DFT results

DFT (r2SCAN) run on Hf2PdNiSi4 [Pm] finished: density of electronic states g(E) within roughly 0.2 eV on either side of the Fermi level = 0.476 states/eV per atom
MACE-MPA-0 (machine-learned potential) run on PbMnWO6 [P312], using the BaMnWO6 cell parameters finished: elastic stiffness c44 = 15.29 GPa, polycrystalline Poisson's ratio ν (Hill average) = 0.290, longitudinal wave velocity of the polycrystalline aggregate = 4.032 km/s, shear sound speed (polycrystalline) = 2.193 km/s, Debye temperature from elastic constants = 293.2 K